Compound, Space group, Case, Theory, Remark, Hf-177 isotropic HFCC [MHz], Dipolar ¹⁷⁷Hf hyperfine coupling constant T (A∥ = a_iso + 2T) [MHz]
monoclinic HfO₂, P2₁/c, "complex formed by yttrium substituting for hafnium and the copper interstitial, charge -1, spin 1/2, about C1 symmetry, nucleus: Hf with 7 O at 2.04 to 2.26 Å, 4.28 Å from the atom with the most spin", HSE06, "hardly checked against measurements for such a metal; this charge is never the stable one; the orbital term is left out, and may be large; the isotropic part lacks core polarization", 40.4, 1.25